| Compound | System | Functional | Remark | Result |
|---|---|---|---|---|
| substitutional carbon (C_Hf) near the interface in an amorphous HfO$_2$-on-SiO$_2$ stack, both layers amorphous | within a-SiO$_2$, 0.1 Å beyond interface 2, first shell of 7 O | HISS | one site in one model; a metastable level in HSE06; includes a wider rearrangement of the stack; not converged with the cell's size; the same calculation in HSE06 missed its lab check | ε(+1/0) − E$_{VBM}$, a-HfO$_2$ 1.08 eV; ε(0/-1) − E$_{VBM}$, a-HfO$_2$ 5.27 eV; ε(-1/-2) − E$_{VBM}$, a-HfO$_2$ 3.32 eV; ε(-2/-3) − E$_{VBM}$, a-HfO$_2$ 5.93 eV; ε(-3/-4) − E$_{VBM}$, a-HfO$_2$ 4.86 eV |
| NH2 adsorbed on a free monolayer of MoSe2 | coverage 0.66 per nm², intact | rev-vdW-DF2//r²SCAN+rVV10 | not checked against measurements | adsorption energy (negative if bound) -0.28 eV |